Calculated properties

| compound | symmetry | case | method | remark | vertical emission energy if radiative (electron capture at charge 0) [eV] | vertical photoionization energy (electron release from charge -1) [eV] |
|---|---|---|---|---|---|---|
| ordered Hf0.5Zr0.5O2 | Pc, No. 7 | Si at the Hf position neighboring an O vacancy defect (Si(Hf)–Vac(O)), on the O site with 2 Hf + 1 Zr neighbours at a mean 2.11 Å, net spin 0 μB at charge 0 and 1 μB at charge -1, in a metastable form at charge 0 | DD-r2SCAN | such values missed their lab check | 0.23 | 2.42 |